DFT results

- AlN, (Si_{Al} + Zr_{Al}) complex, q = 0, S = 1, approximate C1 symmetry: r²SCAN on HSE06 geometries combined contribution of all aluminum atoms to the net spin magnetisation 0.43 electrons, combined contribution of all nitrogen atoms to the net spin magnetisation 0.51 electrons, combined contribution of all silicon atoms to the net spin magnetisation 0.03 electrons, combined contribution of all zirconium atoms to the net spin magnetisation 1.04 electrons